{"compound": "reaction ZrF* → Zr* + F* on Si-terminated ZrSi2(021) (axes c < a < b)", "method": "optB88-vdW//rev-vdW-DF2", "remark": "the same calculation in rev-vdW-DF2 missed its lab check", "forward activation barrier from the adsorbed reactant [eV]": 1.68}
{"compound": "Mo(N(CH3)2)4(ads) → Mo(CH3NCH2)(N(CH3)2)3(ads) + H(ads) on the Mo(110) surface precovered with 5.7 CH3 per nm²", "system": "simulation cell of 1.75 nm² in the surface plane", "method": "optB88-vdW//rev-vdW-DF2", "remark": "the same calculation in rev-vdW-DF2 missed its lab check on clean surfaces' barriers; any barrier to entering the layer is left out", "apparent activation barrier, referenced to the gas-phase reactant [eV]": -0.52}
{"compound": "Pr-doped polar orthorhombic HfO2 (Pca2₁) with Pr on 18.8% of cation sites and charge-compensating vacancies on 4.69% of O sites", "system": "0 GPa, Hf26Pr6O61 quasirandom supercell, single configuration, single domain, 1-axis on the long axis, 3-axis on the polarization vector as defined from cubic fluorite", "method": "PBEsol", "remark": "not checked against measurements; the polar phase is strongly distorted", "piezoelectric charge constant d33 [pm/V]": -1.6, "piezoelectric charge constant d31 [pm/V]": -2.0, "piezoelectric charge constant d32 [pm/V]": -0.3, "piezoelectric charge constant d15 [pm/V]": 1.5, "piezoelectric charge constant d24 [pm/V]": 5.7, "effective piezoelectric coefficient d33,f of a clamped film along c [pm/V]": -2.35}
{"compound": "diamond cubic Si", "space_group": "Fd-3m", "system": "In substitutional neighboring a Pt substitutional, charge 0, spin 1/2, about Cs symmetry, nucleus: In with 3 Si at 2.54 to 2.55 Å and 1 Pt at 2.63 Å, part of the defect, 3.95 Å from the atom with the most spin", "method": "r2SCAN on HSE06 geometries", "remark": "the isotropic part lacks core polarization; in a test radical the isotropic part was over 25% off the all-electron value", "isotropic hyperfine coupling constant a_iso for ¹¹⁵In [MHz]": -75.7, "¹¹⁵In dipolar hyperfine coupling T (A∥ = A_iso + 2T) [MHz]": 7.09}
{"compound": "F transport along the coincidence interface of Cu(111) with β-Si3N4(0001)", "system": "9:1 coincidence cell, rotation angle 0°, Si3N4 strained by -0.3% and -0.3%", "method": "RPBE", "remark": "the same calculation in r2SCAN missed its lab check; an idealized interface", "excess energy of F on a substitutional site over the most favorable F configuration there [eV]": 0.08, "energy of the F_Cu–V_Cu pair relative to the most stable F state there [eV]": 0.00, "energy penalty for interstitial occupancy by F relative to its most stable state there [eV]": 0.21}
{"compound": "tetragonal GeO2", "system": "Ge-site Fe, charge 0, spin 1, about D2h symmetry, nucleus: O with 3 Ge at 1.87 to 1.91 Å, 3.35 Å from the atom with the most spin, mean of 4 alike", "method": "DD-PBE0 on HSE06 geometries", "isotropic ¹⁷O hyperfine constant A_iso [MHz]": 0.02, "uniaxial hyperfine constant b of the oxygen-17 nucleus (A∥ = a + 2b) [MHz]": -0.27, "¹⁷O quadrupole coupling constant [MHz]": 8.06, "Voronoi spin population of the atom [electrons]": 0.000}
{"compound": "Al(iPr-amd)(CH3)* on NiAl(100), Al termination", "system": "iPr-amd: N,N'-diisopropylacetamidinate", "method": "optB88-vdW//rev-vdW-DF2", "remark": "the same calculation in rev-vdW-DF2 missed its lab check", "formation energy referenced to solid Al and gas-phase CH4, NH3 and H2 [eV]": 3.43}
{"compound": "W", "space_group": "Im-3m", "system": "Ta substitutional neighboring a W vacancy, in the lowest-energy configuration along its migration path", "method": "r2SCAN", "remark": "the same calculation in PBEsol missed its lab check", "algebraically smallest eigenvalue of Pij, the elastic dipole tensor (positive if the crystal expands) [eV]": -7.6, "second-largest principal component of the elastic dipole tensor (positive if the defect expands the lattice) [eV]": -7.6, "highest principal component of the elastic dipole tensor, P_max (positive for expansion of the host) [eV]": -7.4}
{"compound": "reaction N2H4* → 2 NH2* on Rh(111) precovered with 1.3 hfac per nm²", "system": "1.57 nm² cell, hfac: hexafluoroacetylacetonate", "method": "optB88-vdW//rev-vdW-DF2", "remark": "not checked against measurements", "reaction energy at infinite separation of the adsorbed species [eV]": -1.16}
{"compound": "Zn at the (11-24)[1-100] symmetric tilt grain boundary in hcp Ru", "system": "substitutional at Ru site, 3.1 solute atoms/nm²", "method": "LAK + Landauer transport", "remark": "the same calculation in r2SCAN missed its lab check on pure metals' clean boundaries; may not be converged", "ΔRA relative to the clean boundary [fΩ m²]": -0.055, "Sharvin-corrected specific resistance [fΩ m²]": 0.694, "mean electron reflection probability [%]": 55.1, "area-normalized Landauer conductance [×10¹⁵ S/m²]": 0.7939}
{"compound": "Ta", "space_group": "P42/mnm", "system": "diffusion of interstitial H", "method": "RPBE on rescaled r2SCAN geometries", "remark": "the same calculation in r2SCAN missed its lab check on activation energies", "classical energy barrier to three-dimensional migration (no ZPE) [eV]": 0.48, "ZPE-corrected 3D migration barrier (ZPE from r2SCAN) [eV]": 0.48}
{"compound": "bare (100)-oriented germanium surface with asymmetric dimers in a primitive (2×2) pattern", "system": "N atom (in C2H6N; bonded to 2 C, and to Ge of the surface) of reacted Ta(NMe2)5 (split into C8H24N4Ta (on Ge) and C2H6N (on Ge)), θ = 0.78 nm⁻²", "method": "r2SCAN ΔSCF on r2SCAN+rVV10 geometries", "remark": "not checked against measurements; other products may be lower", "N 1s core-level shift referenced to N with 2 C neighbours and one Ta neighbour in Ta(NMe2)5 vapour, averaged over 5 such atoms [eV]": -0.35, "ground-state (initial-state) contribution to the N 1s binding-energy shift relative to N bonded to 2 C and Ta in gaseous Ta(NMe2)5, averaged over 5 such atoms [eV]": 1.19, "ΔEFS, final-state part of the N 1s CLS referenced to N bound to 2 C and Ta in gaseous Ta(N(CH3)2)5, mean of 5 such atoms [eV]": -1.54}
{"compound": "bare (010) β-Ga2O3", "system": "surface Ga atom (bonded to 3 O, and to Cl of the adsorbate; 0.1 Å below the adsorbate-free surface's top heavy atom; Ga-O 1.76 to 1.87 Å, Ga-adsorbate Cl 2.41 Å; one of 2 alike) beside reacted SiHCl3 (split into Cl2HSi (on Ga and O) and Cl (on Ga)), θ = 0.73 nm⁻²", "method": "r2SCAN ΔSCF on r2SCAN+rVV10 geometries", "remark": "its lab check passed, but had no case like this; the surface is metastable, as it has a lower form; other products may be lower", "Ga 2p3/2 BE shift from the substrate signal [eV]": 0.18, "initial-state part of BE(Ga 2p3/2) − BE(substrate Ga 2p3/2) [eV]": 0.24, "Ga 2p3/2 core-level shift from the substrate line (final-state part only) [eV]": -0.06}
{"compound": "the aqueous cleavage of the Sn-O bond of Sn(OH)3-OSn(OH)2CH3 (a cluster model of a tin-oxo resist) by HF with H3O⁺", "system": "3 further explicit waters, etchant at 1 mol/L, its parts already together, a path on which the metal first binds the new group", "method": "ωB97M-V/SMD//B3LYP-D4", "remark": "this method missed its lab check; the metal has fewer neighbors than in many solids, so may react far more easily than its film; the metal may hold too few waters; ωB97M-V's barriers on metals are below measured ones; forms with a further bridge, which can be much lower, were left out", "log10(k_Eyring/s⁻¹) per bond at 25 °C with 1 mol/L pre-associated etchant": 4.3}
{"compound": "Mg on Ga's site with added H near the interface of amorphous Al2O3 on β-Ga2O3(-201)", "system": "β-Ga2O3, d = 2.2 Å from interface 1", "method": "HISS", "remark": "one site in one model; shallow levels aren't counted; its depth differs with its charge", "stable charge across the gap of β-Ga2O3 [e]": 0.00}
{"compound": "Ta2O5 (amorphous, OH surface density 4.7/nm²)", "system": "etch step HBr(g) → Br (held as an anion, near the surface but with no covalent bond to it) + H (on 1 O) (HBr splitting its H-Br bond, starting over Ta and O), periodic slab with a lateral area of 1.27 nm²", "method": "HSE06-D3(BJ)//r2SCAN+rVV10", "remark": "not checked against measurements; one patch of a glass that a learned potential made; the surface is metastable, as it has a lower form", "reactant adsorption energy (negative if bound) [eV]": -0.52, "energy of the product state with respect to the non-interacting reactants [eV]": -1.05}